Simulation summary

Compound & Space group & Theory & Result & experiment \\
\hline
red bronze KMo3O9 & C2/m & optB88-vdW & magnetic moment 0.00 μB/atom & - \\
zincblende AgI & - & revPBE & calculated min. direct gap 1.50 eV & band gap 2.8 eV (zincblende) \\